First-principles data

MgZnSn2As4 (space group I-4); DFT (PBEsol) (remark: without LO-TO splitting); highest zone-center phonon frequency: 302 cm⁻¹
Ag2Ga2S3Te (space group C2), -1.5% biaxial strain in the (001) plane; DFT (PBEsol) (remark: without LO-TO splitting); highest zone-center phonon frequency: 346 cm⁻¹
Sn3GeO8 (space group R-3, rhombohedral); DFT (PBEsol) (remark: without LO-TO splitting); highest zone-center phonon frequency: 664 cm⁻¹
LuCoIrGe2 (space group I-4m2), on the lattice of LaCoIrGe2; r2SCAN meta-GGA (remark: without LO-TO splitting); highest zone-center phonon frequency: 241 cm⁻¹
ScCoIr2B2 (space group Cccm, orthorhombic), biaxial ε_∥ = -1%, (010) plane; r2SCAN meta-GGA (remark: without LO-TO splitting); highest zone-center phonon frequency: 857 cm⁻¹
Ge4SF6 (space group R3, rhombohedral), P = 6 GPa; r2SCAN+D3(BJ) (remark: without LO-TO splitting); highest zone-center phonon frequency: 485 cm⁻¹
In4BiSb2Se (space group I-42m), +1% biaxial strain in the (100) plane; r2SCAN meta-GGA (remark: without LO-TO splitting); highest zone-center phonon frequency: 164 cm⁻¹
Be2Hg2STe3 (space group Pmm2, orthorhombic), biaxial ε_∥ = -2%, (001) plane; PET-OMAD-S+D3(BJ) (machine-learned potential) (remark: without LO-TO splitting); highest zone-center phonon frequency: 525 cm⁻¹
CdPdAu6 (space group I4/mmm, tetragonal), P = 2 GPa; r2SCAN meta-GGA (remark: without LO-TO splitting); highest zone-center phonon frequency: 161 cm⁻¹
SrCaPt2Ge6 (space group Amm2, orthorhombic); r2SCAN meta-GGA (remark: without LO-TO splitting); highest zone-center phonon frequency: 248 cm⁻¹
Ti3Si (space group Pm-3n), on the lattice of V3Si; r2SCAN meta-GGA (remark: without LO-TO splitting); highest zone-center phonon frequency: 404 cm⁻¹
Ge5SSe3Te (space group I4mm, tetragonal); PET-OMAD-S (machine-learned potential) (remark: without LO-TO splitting); highest zone-center phonon frequency: 250 cm⁻¹
SnGe4SSe4 (space group R3m, rhombohedral); DFT (PBEsol) (remark: without LO-TO splitting); highest zone-center phonon frequency: 229 cm⁻¹
FeSi2 (space group P42/mnm, tetragonal); r2SCAN meta-GGA (remark: without LO-TO splitting); highest zone-center phonon frequency: 516 cm⁻¹
Cr3MnSn2 (space group P4mm, tetragonal); MACE-MPA-0 (machine-learned potential) (remark: without LO-TO splitting); highest zone-center phonon frequency: 207 cm⁻¹
TaNb3Mo4 (space group Pmmm, orthorhombic); PET-OMat-S (machine-learned potential) (remark: without LO-TO splitting); highest zone-center phonon frequency: 247 cm⁻¹